Calculated properties

BiSiTe3 [P-31m, no. 162] | r²SCAN | Frohlich parameter (hole) 1.0 | electron Fröhlich coupling constant 0.53
chalcopyrite CdSiSb2, evaluated at temperature T = 600 K | r2SCAN+rVV10 | lattice component of thermal conductivity (κl) 2.5 W/mK | lattice thermal conductivity without isotope scattering 2.5 W/mK | lattice thermal conductivity of a polycrystal with 100 nm grains 1.5 W/mK | phonon thermal diffusivity 1.8 mm²/s | isochoric volumetric heat capacity 1.36 MJ/(m³ K) | Cv-weighted anharmonic phonon linewidth as % of frequency 2.5
CrTiVSe4 (chromium titanium vanadium selenide) [Cm, no. 8], evaluated at temperature T = 600 K | r²SCAN | phonon thermal conductivity in the a direction inside one 100 nm grain 2.0 W/mK | lattice thermal conductivity along the b axis within a single 100 nm grain 2.8 W/mK | c-axis lattice thermal conductivity of a single 100 nm grain 2.2 W/mK
Dy3GaO6 (dysprosium gallium oxide) [Cmc21, no. 36], evaluated at temperature T = 300 K | r²SCAN | third- to second-order force ratio F3/F2 in percent at classical thermal displacements 16 | four-phonon percentage of the total scattering rate of heat-carrying phonons 5 | coherences' conductivity κC as a percentage of total lattice thermal conductivity 6
Ca4Te2SeS [P2/m] | r2SCAN+SOC | Seebeck coefficient along the maximum-conductivity direction at zero doping and T = 900 K -127 μV/K | thermoelectric power of the undoped crystal along its second-best conducting axis at 900 K -164 μV/K | intrinsic S at T = 900 K along the principal axis with the smallest σ -639 μV/K
TlPbSbBr6 [P-31c, no. 163] | r2SCAN+rVV10 (remark: has imaginary modes) | largest imaginary phonon frequency -20 cm⁻¹ | maximum phonon frequency 184 cm⁻¹
Ge5Se4S [C2/m], electrons | HSE06+SOC | maximum S²σ/τ at 300 K 12 ×10¹⁰ W/(m K² s) | maximum S²σ/τ at 600 K 49 ×10¹⁰ W/(m K² s) | maximum S²σ/τ at 900 K 110 ×10¹⁰ W/(m K² s)
MgHfF6 (magnesium hafnium fluoride) [R-3, no. 148], electron carriers | r2SCAN+SOC (remark: The electrons are so heavy that they may hop rather than move in bands, which the calculation assumes) | maximum S²σ/τ at 300 K 4.9 ×10¹⁰ W/(m K² s) | maximum S²σ/τ at 600 K 3.9 ×10¹⁰ W/(m K² s) | maximum S²σ/τ at 900 K 4.0 ×10¹⁰ W/(m K² s)
rock-salt lead telluride [Fm-3m, no. 225] | HSE06+SOC | intrinsic carrier density at 300 K 4.2e+16 cm⁻³ | intrinsic carrier density at 600 K 1.4e+18 cm⁻³ | intrinsic carrier density at 900 K 7.5e+18 cm⁻³
La3(TeO6)(BO3) [P63, no. 173] | r²SCAN | band center of the strongest IR absorption 1302 cm⁻¹ | integrated intensity of the strongest infrared absorption band 2309 km/mol | total intensity of the IR-active modes 11536 km/mol | largest ωLO among the polar modes 1336 cm⁻¹
CdInSbSe [R3m, no. 160], electron carriers | HSE06+SOC | thermoelectric power (TEP) at 300 K with doping of 1e+18 per cubic centimetre -150 μV/K | thermoelectric power (TEP) at 300 K with doping of 1e+19 per cubic centimetre -54 μV/K
Mg2HfO4 (magnesium hafnium oxide) [C2/m, no. 12], evaluated at temperature T = 300 K | r²SCAN | frequency at 50% cumulative lattice thermal conductivity for 100 nm grains 97 cm⁻¹ | frequency at 90% cumulative lattice thermal conductivity for 100 nm grains 373 cm⁻¹